{"compound": "Zn2Ag3CuSi2S8", "space_group": "No. 1", "system": "-2% uniaxial strain along [010]", "method": "DFT-r2SCAN", "distance from S to its farthest first-shell neighbor [Å]": 2.555, "mean transverse normal strain [%]": 0.688}
{"compound": "MoK3O4", "space_group": "No. 217", "method": "DFT-r2SCAN", "density [g/cc]": 3.156, "mean nearest-neighbor separation [Å]": 2.169, "unit cell dimension a [Å]": 6.632, "mean first-shell distance at the O site [Å]": 1.846}